Calculated properties

formula, symmetry, method, enthalpy of formation [eV per atom]
orthorhombic Ca7Bi3N2, Cmmm, r2SCAN, -1.1
orthorhombic GaSb3O6, Cmc21, HSE06, -1.3